Computed values

Q: What does r²SCAN+rVV10 give for bis(N,N'-diisopropylacetamidinato)manganese adsorbed on α-cristobalite SiO2(101) with 4.9 single silanols per nm² (adsorbed without dissociation, 0.61/nm²) (remark: at best metastable, as a reacted form is lower in r2SCAN+rVV10)?
A: The shortest hydrogen bond (O-H···N, from the surface's H to the acceptor) is 1.63 Å, the largest change in C-N bond length on adsorption is 0.036 Å and the largest change in Mn-N bond length on adsorption is 0.025 Å.

Task: estimate the DD-PBE0 result for a V_O+2H complex in a-InGaZnO (In:Ga:Zn = 1:2:1) (remark: a learned potential made the glass; not checked against measurements).
Answer: standard deviation over sites of the lowest single-hop barrier (charge 0, from two H on metals to one H on metal and a hydroxyl) 0.26 eV and standard deviation over sites of the lowest single-hop barrier (charge 0, H moves among the metals) 0.43 eV

Q: What does transition-state theory on HSE06-D3(BJ)//r²SCAN+rVV10 give for the reaction APTES → Si(OEt)2(C3H8N)* + OEt* (with further changes of bonds; APTES = (3-aminopropyl)triethoxysilane) on non-crystalline HfO2 with 6.7 surface OH groups per square nanometer (surface cell area 1.19 nm², p = 10 Pa) (remark: r2SCAN+rVV10 missed its lab check on sticking probabilities; a lower path may exist; one patch of a glass that a learned potential made)?
A: The log10 of the rate constant of the reaction from the adsorbed state in s⁻¹ (250 °C) is 1.2.

Q: What does DFT-HSE06 give for Se-site N in arsenic triselenide [No. 12] (4i site, CN = 3 (As), mean d = 2.59 Å) (remark: this charge state isn't settled)?
A: The distance from the N atom to its nearest neighbour, Se (charge +2) is 1.77 Å, the displacement of the N atom from the lattice site (charge +2) is 3.22 Å, the distance from the N atom to its nearest neighbour, As (charge -1) is 1.91 Å and the displacement of the N atom from the lattice site (charge -1) is 0.82 Å.

Q: What does HSE06 ΔSCF on r²SCAN geometries give for the nearest metal to an H on metal at an O vacancy holding one H (charge +1) in InGaZnO4 with an amorphous structure (remark: not checked against measurements; a learned potential made the glass; without the cell's charged background, about 0.2 eV higher per unit of positive charge; some sites aren't minima in HSE06; some sites include a lasting rearrangement of the glass)?
A: The core-level In 3d binding-energy shift (relative to its element's mean in the defect-free film, mean over 9 sites where that is In) is 0.19 eV, the core-level In 3d binding-energy shift (relative to its element's mean in the defect-free film, lowest of 9 sites where that is In) is -0.11 eV, the core-level In 3d binding-energy shift (relative to its element's mean in the defect-free film, highest of 9 sites where that is In) is 0.74 eV, the core-level In 3d binding-energy shift (relative to its element's mean in the defect-free film, mean over the 4 sites where it's bonded to 4 O and 1 H) is 0.38 eV, the core-level In 3d binding-energy shift (relative to its element's mean in the defect-free film, mean over the 4 sites where it's bonded to 5 O and 1 H) is 0.02 eV and the core-level Zn 2p binding-energy shift (relative to its element's mean in the defect-free film, mean over 17 sites where that is Zn) is 0.36 eV.

Task: estimate the LAK on r²SCAN geometries result for the 12 Ga atoms in amorphous Ga-Zn oxide (Ga:Zn = 1:5) (defect-free, quenched sample 2) (remark: such values missed their lab check; a learned potential made the glass).
Answer: mean size of the quadrupole coupling C_Q of ⁷¹Ga (over all) 17.9 MHz

Task: estimate the rev-vdW-DF2 result for cyclo[CH(SiI2)CHCHCHCH] adsorbed on Si-terminated Mo3Si(110).
Answer: shortest bond from adsorbate I to surface Mo 3.09 Å, shortest bond from adsorbate Si to surface Mo 2.47 Å, shortest bond from adsorbate Si to surface Si 2.93 Å, shortest bond from adsorbate C to surface Mo 2.22 Å, shortest bond from adsorbate C to surface Si 1.95 Å and longest I-Si bond length within the adsorbate 2.73 Å

Q: What does HSE06 on r²SCAN geometries give for an In atom (bonded to 6 O at 2.10 to 2.36 Å) in amorphous In-Zn oxide (In:Zn = 5:1) (defect-free, quenched sample 1) (remark: such values missed their lab check, which had only other elements; a learned potential made the glass)?
A: The quadrupole coupling C_Q of ¹¹⁵In is 202 MHz.